DFT-PBEsol predicts that the band of the bend of OH bonded to Si (mixed with the Si-O stretch of OH bonded to Si; motion of the slab's own bonds; 5 modes per cell) at the reacting site after the step Zr-O-H* + HfCl4 → Zr-O-HfCl3* + HCl (earlier: ZrCl4 binds at O-H and loses Cl as HCl, then H2O replaces the grafted group's Cl with OH, releasing HCl (three times)) on α-cristobalite SiO2(101) with a single-silanol density of 4.9 nm⁻² (in-plane cell area of 1.6 nm²) (remark: such values missed their lab check in r2SCAN+rVV10; the product may have lower forms) has a harmonic wavenumber (intensity-weighted mean) of 897 cm-1.